Task: estimate the r2SCAN+rVV10 result for AsTe2 (P-3m1) (remark: elastically unstable).
Answer: density 6.63 g/cm³

Task: estimate the DFT-r2SCAN result for Ba2RhAuZn6 (Fm-3m).
Answer: density 6.79 g/cm³

Q: What does DFT-r2SCAN give for AsSiZr (Pnma) (remark: elastically unstable)?
A: The density is 5.92 g/cm³.

Task: estimate the DFT-r2SCAN result for BiCuF5 (C2/c).
Answer: density 5.64 g/cm³